First-principles data

InB5N3As3 (No. 8) was studied in PBEsol, where its ⟨d_NN⟩ (In site, 3-fold coordination) equals 2.286 angstrom.
Within r²SCAN+D3(BJ), InB3N4 (No. 12) is found to have a ⟨d_NN⟩ (In site, 3-fold coordination) of 2.123 angstrom.
InB5N4P2 (No. 8) was studied in PBE+D3(BJ), where its ⟨d_NN⟩ (In site, 3-fold coordination) equals 2.048 angstrom.